Simulation summary

When an H atom (neighbours Zn at 1.72 Å (which has 4 O), Ga at 1.77 Å (4 O); nearest O at 2.58 and 2.64 Å) at an O vacancy holding two H (charge +2; as one H on metal and a hydroxyl; the missing O was bonded to 2 Ga and 1 Zn; nearest metals Ga at 2.0 Å, Zn at 2.1 Å, Ga at 2.5 Å, Ga at 3.1 Å and In at 3.4 Å) in amorphous InGaZnO₄ (a-InGaZnO₄) is calculated with HSE06 on r²SCAN geometries (remark: such values missed their lab check, which had only other elements; a learned potential made the glass), the quadrupole coupling C_Q of ²H is 0.077 MHz and the field-gradient asymmetry η is 0.02.
When dissociative electron attachment to gas-phase B(SiH₃)₂ producing B(SiH₃)⁻ and SiH₃ is calculated with PBE0-D3(BJ)//ωB97X-D3(BJ) (remark: not checked against measurements), the thermochemical threshold energy at 0 K is 2.38 eV.
We ran hybrid DFT (HSE06) on the Naᵢ defect in zinc-blende CdS (μ_i = μ_i(pure element) for every species) (remark: a lower state may be missing; not checked against measurements) and found that its formation energy with Fermi level in mid gap is -0.95 eV, its most stable charge with Fermi level in mid gap is 1 e and its formation energy with Fermi level at valence band top (charge +1) is -2.01 eV.
When a free-standing (0001) film of 3 cation layers cut from wurtzite (P63mc) ZnO (2×2 cell, with 1 × (O²⁻ added on the positive face and O²⁻ taken off on the negative face) per 36 Å² cell) is calculated with r²SCAN+rVV10 (remark: not checked against measurements; the k-mesh can miss a band edge), the ionisation energy (polarization's positive face) is 6.00 eV, the ionisation energy (polarization's negative face) is 6.16 eV, the electron affinity (polarization's positive face) is 5.42 eV, the electron affinity (polarization's negative face) is 5.58 eV and the calculated band gap (counting any surface states) is 0.58 eV.
We ran hybrid DFT (HSE06) on the Niᵢ defect in wurtzite GaN (P6₃mc, No. 186) (charge +1, spin 1/2, about Cs symmetry, nucleus: Ga with 4 N at 1.93 to 1.95 Å, 3.84 Å from the atom with the most spin) and found that its quadrupole coupling eQVzz/h of ⁶⁹Ga is 8.00 MHz, its field-gradient asymmetry η is 0.58, its net spin on the atom (in its Voronoi cell) is 0.001 electrons, its net s spin on the atom (in its PAW sphere) is -0.001 electrons, its net p spin on the atom (in its PAW sphere) is -0.002 electrons and its net d spin on the atom (in its PAW sphere) is 0.001 electrons.
When initially bare Ir(111), after adsorbing 11.8 H per nm² (0.76 nm² cell) is calculated with r²SCAN+rVV10, the number of broken back bonds in the cell is 0.0.
We ran r²SCAN+rVV10 on the reaction Si-H + H2O → Si-OH + H2 of one molecule with one Si-H bond in non-crystalline SiC hydrogenated to 42 at.% H (cell formula Si₄₀C₄₄H₆₀) (for a single 1.48 Å bond judged typical, the attacked silicon binding hydrogen at 1.48 Å and three carbon atoms at 1.87, 1.89 and 1.90 Å, the leaving hydrogen binding 1 Si) (remark: not checked against measurements; the glass is a bond-switching model) and found that its energy of the molecule beside the bond before it reacts (relative to the free gas and the empty glass) is -0.35 eV.
We ran PBE0-D3(BJ)//ωB97X-D3(BJ) on the gas-phase DEA pathway from ZnCl(OCH₂CF₃) to the fragment anion OCH₂CF₃⁻ and its neutral counterpart ZnCl (remark: not checked against measurements) and found that its thermochemical threshold energy at 0 K is 1.18 eV.
When ZrCp(NMe2)3 adsorbed on bare monoclinic HfO2(-111) (non-dissociative adsorption, θ = 0.76 nm⁻²) is calculated with RPBE-D3//r²SCAN+rVV10 (remark: not checked against measurements), the adsorption energy (negative if bound) is -2.29 eV.
We ran PBEsol ΔSCF on r²SCAN+rVV10 geometries on a Cl atom (in CH3Cl2HfO; bonded to Hf; Cl-Hf 2.39 Å) of the adsorbed product of the step O-HfCl3* + MeOH → O-HfCl2(OMe)* + HCl (earlier: HfCl4 binds at O-H and loses Cl as HCl) on SiO₂(101) (α-cristobalite, single SiOH: 4.9 nm⁻²) (θ = 0.61 nm⁻²) (remark: not checked against measurements; the product may have lower forms) and found that its core-level Cl 2p3/2 binding-energy shift (relative to Cl bonded to Hf in gaseous HfCl4) is -1.33 eV.
We ran LAK on r²SCAN geometries on an H atom (neighbours In at 1.70 Å (which has 4 O), In at 2.28 Å (3 O); nearest O at 2.50 and 2.61 Å) at an O vacancy holding one H (charge -1; as H on metal; the missing O was bonded to 4 In; nearest metals In at 1.9 Å, In at 2.1 Å, In at 2.3 Å, In at 2.6 Å and Zn at 3.1 Å) in amorphous indium-zinc oxide (1:1 In:Zn) (remark: such values missed their lab check, which had only other elements; a learned potential made the glass; it may ionize in a larger cell; metals trap two of the electrons, and in HSE06 such forms are almost never as stable as charge +1) and found that its quadrupole coupling C_Q of ²H is 0.072 MHz and its field-gradient asymmetry η is 0.09.
We ran DFT-PBEsol on rocksalt-structured GaN with substitutional Yb at a cation fraction of 25% (zero stress, one Ga₃₆Yb₁₂N₄₈ special quasirandom structure (SQS)) (remark: not checked against measurements) and found that its lattice constant a is 4.409 Å.
When a free-standing TiO₂(100) thin film (rutile, P42/mnm, 8 cation layers) (clean surface) is calculated with r²SCAN+rVV10 (remark: not checked against measurements), the spacing between cation layers 1 and 2 (counted from the surface, mean of both faces) is 2.239 Å, the spacing between cation layers 2 and 3 (counted from the surface, mean of both faces) is 2.335 Å, the spacing between cation layers 3 and 4 (counted from the surface, mean of both faces) is 2.273 Å and the spacing between cation layers 4 and 5 (counted from the surface, mean of both faces) is 2.315 Å.
We ran harmonic transition-state theory on rev-vdW-DF2 on the bond scission of adsorbed BHCl that gives BCl* and H* on nickel (111) (remark: this method missed its lab check on barriers) and found that its log10 of the backward rate constant in s⁻¹ (300 °C, per site at unit coverages) is 9.4.
We ran harmonic transition-state theory on RPBE//rev-vdW-DF2 on dissociation of adsorbed TiHBr₃ into TiBr₃* and H* on Al-terminated Al₃Ti(110) (remark: the program warned about an electronic state) and found that its log10 of the backward rate constant in s⁻¹ (300 °C, per site at unit coverages) is 10.5.
When a surface Si atom (bonded to 3 Co and 3 Si, and to S of the adsorbate; level with the adsorbate-free surface's top heavy atom) beside reacted SF4 (split into FS (on Co and Si) and 3 × F (on Si)) on Si-terminated bare CoSi₂(111) surface (outermost trilayer Si-Co-Si) (θ = 0.91 nm⁻²) is calculated with r²SCAN ΔSCF on r²SCAN+rVV10 geometries (remark: its lab check passed, but had no case like this; other products may be lower), the core-level Si 2p3/2 binding energy (from the Fermi level, calibrated to one measured line) is 99.38 eV, the core-level Si 2p3/2 binding-energy shift (relative to the substrate's own line) is 0.00 eV, the initial-state part of the Si 2p3/2 shift (relative to the substrate's own line) is 0.05 eV and the final-state (screening) part of the Si 2p3/2 shift (relative to the substrate's own line) is -0.05 eV.
When an ordered monolayer of the carboxylic acid C7H6O2 (R-COOH → RCOO* + ½ H2, R = phenyl) on bare Mo(110) substrate (Γ = 3.58 molecules nm⁻², 1/cell) is calculated with BEEF-vdW on rev-vdW-DF2 geometries (remark: not checked against measurements; a carboxylate has bent over, and binds through its carbon too), the reaction energy per molecule (from the uncoated surface and the gas, negative if favourable) is -1.99 eV.
When the (Hᵢ + Hᵢ) complex in wurtzite AlN (charge -1, spin 1/2, about C3v symmetry, nucleus: Al with 4 N at 1.87 to 1.90 Å, 3.67 Å from the atom with the most spin, mean of 3 alike) is calculated with hybrid DFT (HSE06) (remark: this charge is never the stable one; the isotropic part lacks core polarization), the isotropic ²⁷Al hyperfine coupling a is 3.55 MHz and the axial ²⁷Al hyperfine coupling b (A∥ = a + 2b) is 0.42 MHz.
We ran PBE0-D3(BJ) on the gas-phase reaction MoO2Cl2 + NH3 → MoO2Cl(NH2) + HCl and found that its magnitude of the transition state's imaginary frequency is 550 cm-1, its N-H distance in the transition state (breaking bond) is 1.401 Å, its Mo-Cl distance in the transition state (breaking bond) is 3.139 Å, its Cl-H distance in the transition state (forming bond) is 1.456 Å and its Mo-N distance in the transition state (forming bond) is 2.039 Å.
We ran DFT (r2SCAN) on the Cr_Si defect in 4H-SiC (P6₃mc, No. 186) (ground-state configuration in each charge state) (remark: not checked against measurements) and found that its lowest principal value of the elastic dipole (positive if it expands the crystal) (charge 0) is 3.2 eV, its middle principal value of the elastic dipole (positive if it expands the crystal) (charge 0) is 4.7 eV and its highest principal value of the elastic dipole (positive if it expands the crystal) (charge 0) is 4.7 eV.
When the reaction N-H* + MoCl5 → N-MoCl4* + HCl on amorphous Si₃N₄ with 4.3×10¹⁴ cm⁻² NH₂ and 4.3×10¹⁴ cm⁻² NH (1.16 nm² surface unit cell) is calculated with optB88-vdW//r²SCAN+rVV10 (remark: not checked against measurements; its edge-sharing tetrahedra may be unusually reactive; one patch of a glass that a learned potential made; the adsorbed by-product has given its proton to another atom; the slab has a lower form), the reaction energy (from the separated reactants to the adsorbed products) is -1.11 eV and the desorption energy of the gaseous product is 0.40 eV.
We ran PBE0-D3(BJ) on gaseous SeMeEt and found that its dipole moment is 1.56 D, its HOMO energy is -5.98 eV, its calculated HOMO-LUMO gap is 5.78 eV, its zero-point energy is 270.9 kJ/mol, its standard entropy at 298 K is 339 J/(mol K) and its harmonic wavenumber of the strongest infrared band is 3068 cm-1.
When the Pᵢ defect in sinoite (Si₂ON₂) is calculated with hybrid DFT (HSE06) (remark: a lower state may be missing; the host's gap may be too narrow; this method missed its lab check), the transition level above valence band (0/-1) is 3.37 eV, the transition level below conduction band (0/-1) is 3.22 eV, the transition level above valence band (-1/-3) is 5.51 eV and the transition level below conduction band (-1/-3) is 1.08 eV.
When Ge–Si oxidation by H₂O₂(aq) in SiGe modeled as the Ge(OH)₂F-SiH₃ cluster (3 additional explicit water molecules, 1 M etchant, stepwise oxidation) is calculated with PBE0-D3(BJ)/SMD//B3LYP-D4 (remark: this method missed its lab check; in ωB97M-V/SMD it lies below a neighboring minimum, so is no barrier from that side), the Gibbs energy of the third transition state relative to the separated reactants (H transfer, 25 °C) is -16.0 kJ/mol.